Simulation summary

1. tetragonal Pd2CuIn (P4/mmm, tetragonal), Fe replacing Cu, 1/8 substitution: HSE06 density of states within about 0.4 eV of the Fermi level 0.215 states/eV per atom, spin polarisation near the Fermi level -1.44 %, net spin moment of the cell 3.692 μB, largest spin moment on one atom 3.620 μB
2. Ru5CoAl6 (P4/mmm), neutral Ru vacancy (site 3 of 3), 24-atom cell: MS0 density of states within about 0.4 eV of the Fermi level 0.623 states/eV per atom